Computed values

1. BaCaPI (space group Pmm2, no. 25): GGA-PBEsol formation energy per atom -1.2 eV/atom
2. TaFe2 (space group Fd-3m, no. 227): GGA-PBEsol density of states N(E) averaged over approximately E_F ± 0.2 eV 1.337 states/eV per atom, spin polarization around the Fermi energy -16.83 %, largest local spin magnetic moment μ_spin 1.295 μ_B